Computed values

The helium interstitial in PdRhLaP in #63 was studied in DFT (PBEsol), where its binding energy for single-He insertion equals -1.53 eV, its lattice volume expansion due to a single helium interstitial equals 4.8 Å³ and its change in total magnetization of the cell upon insertion of one He atom equals 0.00 μB.